Computed values

compound; space group; case; theory; remark; result
BaCaVO9P2; P21/c; (100) facet, terminated by a half layer of O, with a half layer of O and O beneath, from the bulk band edges; r2SCAN+U; -; valence band maximum below the vacuum level 7.0 eV
monoclinic ZrO2; P21/c; Al on Zr's site next to Hf on Zr's site; HSE06; shallow levels aren't counted; lowest stable charge state -1 e
BiLuO4; C2/c; (110) facet, O-terminated, with Bi beneath, from the bulk band edges; r²SCAN; -; valence band maximum below the vacuum level 6.3 eV
boron thiophosphate (BPS4); I222; vacancy on the boron sublattice; r2SCAN+rVV10 with HSE06 band edges; -; "number of unpaired electrons (q = +1) 0.00; number of unpaired electrons (q = 0) 1; number of unpaired electrons (q = -1) 0.00; number of unpaired electrons (q = -2) 1"
BiTa7O19; P-6c2; Ti on Ta's site, site 12l at 0.03 0.33 0.16; HSE06; -; "transition level ε(+3/+2) measured from the VBM 0.60 eV; transition level ε(+3/+2) measured down from the CBM 3.82 eV"
wolframite-type scandium niobate; P2/c; vacancy on the oxygen sublattice, Wyckoff position 4g (0.28, 0.39, 0.06); HSE06; further charges may be stable; "transition level ε(+2/+1) measured from the VBM 3.70 eV; transition level ε(+2/+1) measured down from the CBM 1.51 eV; transition level ε(+1/0) measured from the VBM 3.92 eV; transition level ε(+1/0) measured down from the CBM 1.29 eV"
MgBi2O4; C2/m; tin at the bismuth position, under the most favorable growth conditions for the defect; r2SCAN with HSE06 band edges; -; defect formation energy E^f for a mid-gap Fermi level 1.23 eV
Rb2PbSe2O8; R-3m; (10-11) facet, terminated by a half layer of Pb, with Rb beneath; r²SCAN; -; azimuthally averaged tensile surface stress 0.0 N/m
zinc-blende SiGe; F-43m; Ge vacancy, an ordered alloy; HSE06; "v_Ge(0) can rearrange into a lower defect; v_Ge(-1) can rearrange into a lower defect"; "transition level ε(0/−1) measured from the VBM 0.52 eV; transition level ε(0/−1) measured down from the CBM 0.57 eV"
Al2Ga2La; I4/mmm; (101) facet, terminated by a half layer of La, with Al beneath; r²SCAN; -; work function 3.0 eV
PdGeO4; C2/m; arsenic at the germanium position; r2SCAN+rVV10 with HSE06 band edges; further charges may be stable; "number of unpaired electrons (q = +1) 0.00; number of unpaired electrons (q = 0) 1"
wurtzite zinc(II) oxide; P63mc; nitrogen at the oxygen position next to the hydrogen interstitial; HSE06; -; "transition level ε(+1/0) measured from the VBM 0.28 eV; transition level ε(+1/0) measured down from the CBM 2.25 eV"
SnBiSbO6; P-31c; manganese at the tin position; r2SCAN with HSE06 band edges; further charges may be stable; free-to-bound emission linewidth at room temperature (hole capture in charge state -1) 0.64 eV
monoclinic HfO2; P21/c; S on O's site next to interstitial O; r²SCAN; "S_O–O_i(+2) has rearranged away from the named sites; S_O–O_i(0) has rearranged away from the named sites"; transition level ε(+2/0) measured from the VBM 2.13 eV
cubic yttria; -; silicon at the yttrium position next to a vacancy on the yttrium sublattice; HSE06; "the host may rearrange around Si_Y–v_Y(-4); Si_Y–v_Y(-4) may not be converged"; "transition level ε(−2/−4) measured from the VBM 5.29 eV; transition level ε(−2/−4) measured down from the CBM 0.37 eV"
Mg3CdTe4; P-4m2; (114) surface, ending in Mg3CdTe4 over Mg3CdTe4; r2SCAN+rVV10; -; surface energy per unit area 0.5 J m⁻²
beta-RuP4; P-1; (11-2) surface, ending in P over P, 2 P, P, P and 3 Ru, from the bulk band edges; r²SCAN; -; valence band maximum below the vacuum level 5.7 eV
barium phosphide (Ba3P2); Ia-3; (332) facet, terminated by 2 Ba (out of Ba5P2), with Ba, a half layer of P, Ba, 2 P and Ba beneath, from the bulk band edges; r2SCAN+rVV10; -; electron affinity χ 1.6 eV
iron distannide (FeSn2); I4/mcm; (110) facet, Sn-terminated, with 2 Fe beneath and, on the other side, terminated by 2 Sn, with Sn beneath; r²SCAN; -; "mean surface energy γ 0.78 J m⁻²; isotropic part of the mean tensile surface stress 1.5 N/m"
ZnBe2S3; Fdd2; Zn vacancy; HSE06; -; "transition level ε(0/−1) measured from the VBM 1.04 eV; transition level ε(0/−1) measured down from the CBM 3.06 eV; transition level ε(−1/−2) measured from the VBM 1.26 eV; transition level ε(−1/−2) measured down from the CBM 2.84 eV"
Ba2GeP2; P21/c; carbon at the phosphorus position, at (0.24, 0.6, 0.66) on a 4e lattice site; HSE06; further charges may be stable; "transition level ε(+1/−1) measured from the VBM 0.54 eV; transition level ε(+1/−1) measured down from the CBM 0.40 eV"
CdCu2GeTe2Se2; C2; fluorine at the selenium position, under the most favorable growth conditions for the defect; r2SCAN+rVV10 with HSE06 band edges; -; defect formation energy E^f for a mid-gap Fermi level 1.53 eV
α-quartz silicon dioxide; -; magnesium at the silicon position next to a vacancy on the oxygen sublattice; r²SCAN; -; "transition level ε(+1/0) measured from the VBM 0.73 eV; transition level ε(0/−1) measured from the VBM 3.99 eV; transition level ε(−1/−2) measured from the VBM 4.48 eV"
1T-titanium(IV) sulfide; -; chromium at the titanium position, under the most favorable growth conditions for the defect; r2SCAN+rVV10 with HSE06 band edges; further charges may be stable; defect formation energy of the -1 charge state for E_F at the valence band edge 0.41 eV
UGeS; P4/nmm; (001) facet, S-terminated, with U beneath; r²SCAN; -; m_loc of the uppermost U sites 2.23 Bohr magnetons
Al2Sr3P4; C2/c; (110) facet, Sr-terminated, with P beneath, from the bulk band edges; HSE06; -; valence band maximum below the vacuum level 3.5 eV
thulium oxyiodide (TmOI); P4/nmm; selenium at the iodine position; HSE06; 4f levels left out; "transition level ε(+1/0) measured from the VBM 0.89 eV; transition level ε(+1/0) measured down from the CBM 3.38 eV; transition level ε(0/−1) measured from the VBM 0.93 eV; transition level ε(0/−1) measured down from the CBM 3.34 eV"
CuAgO2; C2/m; nitrogen at the oxygen position; HSE06; -; "transition level ε(+1/0) measured from the VBM 0.06 eV; transition level ε(+1/0) measured down from the CBM 0.82 eV; transition level ε(0/−1) measured from the VBM 0.26 eV; transition level ε(0/−1) measured down from the CBM 0.63 eV"
TiAl2MgO6; R3; vacancy on the magnesium sublattice; r2SCAN with HSE06 band edges; -; "number of unpaired electrons (q = -1) 1; number of unpaired electrons (q = -2) 0.00"
Be2RbP3O10; C2/c; hydrogen interstitial, under the most favorable growth conditions for the defect; r2SCAN with HSE06 band edges; -; defect formation energy E^f for a mid-gap Fermi level 1.67 eV
ZnTmCsTe3; Cmcm; (010) facet, Cs-terminated, with 2 Te beneath; r2SCAN+rVV10; 4f levels left out; calculated surface gap 1.72 eV
fluorite-type barium fluoride; -; oxygen at the fluorine position; r2SCAN with HSE06 band edges; -; "number of unpaired electrons (q = +3) 0.00; number of unpaired electrons (q = +2) 1; number of unpaired electrons (q = 0) 1; number of unpaired electrons (q = -1) 0.00"